amorphous InGaZnO4 of low density (4.75 g/cm³), O atom (bonded to 2 In, 1 Ga and 1 Zn; 3.41 Å from the defect) at an O vacancy holding one H (charge +1; as H on metal; the missing O was bonded to 1 In and 2 Ga; nearest metals In at 2.0 Å, Ga at 2.7 Å, Ga at 2.9 Å, Zn at 3.2 Å and Zn at 3.3 Å) by HSE06 on r²SCAN geometries (remark: such values missed their lab check; a learned potential made the glass; includes a lasting rearrangement of the glass; the sign means little, as η is near 1) => nuclear quadrupole coupling constant C_Q of ¹⁷O 3.36 MHz